Calculated properties

- H2* dissociation to 2 H* on (CH3)3CN/Mo(321) at a coverage of 3.0 (CH3)3CN/nm², supercell area of 1.67 nm²: r²SCAN+rVV10//rev-vdW-DF2 (remark: the same calculation in rev-vdW-DF2 missed its lab check on clean surfaces' barriers; the layer rearranges into a higher form than its reference, and a lower one may exist; an adsorbed state may be short-lived; it may split as it lands; the layer has a lower arrangement that the search missed; the search may have missed a lower arrangement of the layer; the top lies below the separated reactants or products) forward barrier E_a,fwd, referenced to the adsorbed reactant -0.01 eV
- exchange reaction BBr3(g) + Al(CH3)2Cl(g) → BBr2Cl(g) + Al(CH3)2Br(g): transition-state theory with Eckart tunneling on PW6B95-D3(BJ)//ωB97X-D3(BJ) (remark: not checked against measurements; overstated, as the saddle lies below the reactants) log10 of the high-pressure-limit rate constant (cm³ molecule⁻¹ s⁻¹) at 100 °C -12.4, log10 of the high-pressure-limit rate constant (cm³ molecule⁻¹ s⁻¹) at 200 °C -13.0, log10 of the high-pressure-limit rate constant (cm³ molecule⁻¹ s⁻¹) at 300 °C -13.3, log10 of the high-pressure-limit rate constant (cm³ molecule⁻¹ s⁻¹) at 400 °C -13.5
- tetragonal (P42/nmc) HfO2 with Sc on 12.5% of the cation sites and W on 6.25% of the cation sites, stress-free, one quasi-random Hf26Sc4W2O64 cell: r²SCAN+rVV10 (remark: the tetragonal cell is distorted, and is tetragonal only on average; the atoms moved further after the cell was relaxed, which leaves some stress) effective coordination number of oxygen 3.2, mean bond length at O sites 2.110 Å
- amorphous In-Ga oxide (In:Ga = 2:1), Ga atom (bonded to 4 O; to 5 O without the defect; 2.33 Å from the defect) at an O vacancy (charge +2; the missing O was bonded to 2 In and 2 Ga; nearest metals Ga at 2.3 Å, Ga at 2.3 Å, In at 2.4 Å, In at 2.4 Å and In at 3.6 Å): r²SCAN (remark: not checked against measurements; a learned potential made the glass; without the cell's charged background, about 0.2 eV higher per unit of positive charge; with the core hole its sign may differ) initial-state gallium 1s core-electron binding energy minus its mean value in the film without defects 0.48 eV, initial-state ΔBE(Ga 1s) vs. the same atom without the defect 0.44 eV
- IrSi (Pnma), dissolved Pd, rich limits set by the pure elements or spontaneous vacancies, ignoring other compounds: r²SCAN (remark: this method missed its lab check; this route is in doubt) activation energy for Ir-vacancy-mediated diffusion at equilibrium under Ir-rich conditions, referenced to the most stable site 4.93 eV, activation energy for Si-vacancy-mediated diffusion at equilibrium under Ir-rich conditions, referenced to the most stable site 3.98 eV, activation energy for Ir-vacancy-mediated diffusion at equilibrium under Si-rich conditions, referenced to the most stable site 3.47 eV, activation energy for Si-vacancy-mediated diffusion at equilibrium under Si-rich conditions, referenced to the most stable site 8.37 eV
- hydroxylated α-Al2O3(0001) (15.3 bridging OH/nm²), band of the antisymmetric deformation of CH3 bonded to Si (4 modes per cell) at the reacting site after the step O-H* + O-SiMe2(NMe2)* → (O)2SiMe2* + HNMe2 (earlier: SiMe2(NMe2)2 binds at O-H and loses NMe2 as HNMe2), 1.4 nm² surface cell: r²SCAN+rVV10 (remark: such values missed their lab check in r2SCAN+rVV10; the product may have lower forms) minimum harmonic wavenumber among the band's modes 1437 cm-1, harmonic wavenumber of the highest mode in the band 1446 cm-1
- AlN, H–Ti defect pair (H_i–Ti_Al), charge -2, spin 1, about Cs symmetry, nucleus: Ti with 1 H at 1.76 Å and 4 N at 2.11 to 2.19 Å, part of the defect and with the most spin: HSE (remark: transition-metal guests' couplings missed their lab check; the orbital term is left out, and may be large) ⁴⁷Ti anisotropic hyperfine coupling b (A∥ = a + 2b) -1.46 MHz
- NbAs (I41md), free-standing (112) nanofilm (thickness 0.68 nm), asymmetric slab of 6 atomic layers, ordered Cl adlayer (3.2 atoms/nm²) on the Nb-terminated top surface: r²SCAN (remark: this method missed its lab check on elements' work functions; magnetic here, unlike the bulk, perhaps spuriously) mean work function φ (upper and lower surfaces) 4.57 eV
- 3C-SiC, vacancy–N defect pair (v_Si–N_C), 3C polytype, charge -1, spin 1, about C3v symmetry, nucleus: N with 3 Si at 1.77 Å, part of the defect, 3.43 Å from the atom with the most spin: r²SCAN on HSE06 geometries C_Q(¹⁴N) -2.81 MHz, atomic spin population (Voronoi partitioning) 0.003 electrons
- beta-Ga2O3 (C2/m), Se on the O site (Se_O), on O bonded to 3 Ga at 1.91 Å on average, magnetization 1 μB per cell at charge +1 and 0 μB per cell at charge 0: HSE06 + one-dimensional multiphonon theory (remark: one charge is never the lowest (negative U); the host also self-traps holes; from an extrapolated curve; such values missed their lab check badly, and real capture can be far faster) direct non-radiative multiphonon capture cross-section for holes at 300 K, defect initially in charge state 0 9.2e-16 cm², direct non-radiative multiphonon capture cross-section for holes at 150 K, defect initially in charge state 0 8.2e-16 cm², direct non-radiative multiphonon capture cross-section for holes at 450 K, defect initially in charge state 0 1.1e-15 cm², C_p (300 K, direct multiphonon capture, defect charge q = 0 before capture) 5.5e-09 cm³/s, E_a(σ_p) near 300 K, q = 0 before capture 0.01 eV
- hydroxylated m-HfO2(-111) surface (OH coverage: 2.3 nm⁻² terminal, 2.3 nm⁻² bridging), band of the symmetric Mo-F stretch of F bonded to Mo (one mode per cell) at the reacting site after the step O-MoF5* + H2O → O-MoF4(OH)* + HF (earlier: MoF6 binds at O-H and loses F as HF), 1.3 nm² surface cell: GGA-PBEsol (remark: not checked against measurements; other bonds also changed, which the equation doesn't show; the product may have lower forms; rough, from few k-points) infrared band strength per cell, summed over the two in-plane axes 72 km/mol
- gaseous Pt(CO)2(py), name: dicarbonyl(pyridine)platinum: r²SCAN-D4//ωB97X-D3(BJ) (remark: not checked against measurements; an electronic state is unsure) vertical ionization energy 7.93 eV